First-principles data

Formula & Space group & Case & Theory & Result \\
\hline
ordered ZnS₀.₂₅Se₀.₅Te₀.₂₅ & P3m1, no. 156 & (112̄0) slab, film 10.0 angstroms in thickness & DFT-PBEsol & EA 3.7 eV \\
CoAg2Cu & P4mm & (110) surface, 7.7 Å film & DFT (LDA) & average DOS within approximately ±0.2 eV of the Fermi level 0.857 states/eV per atom; spin polarization near the Fermi level -69.84 %; largest local spin magnetic moment μ_spin 1.643 Bohr magnetons \\